We ran HSE06 on SrNiO3 (strontium nickelate) (space group P6_3mc) and found that its lowest ω_opt(Γ) (< 0 if imaginary) is 83.60 1/cm. Experiment gives MoBr3 (hexagonal, P63/mcm) a density of 4.89 g/cm³ (298 K). We ran r2SCAN+rVV10 on MoBr3 (molybdenum tribromide) (space group C2/m) and found that its mass per unit volume is 5.001 g/cm³, its mean NN distance is 2.601 Å, its unit-cell edge length a is 6.404 Å, its b is 11.08 Å, its c is 6.625 Å and its β (conventional cell) is 108.5 deg.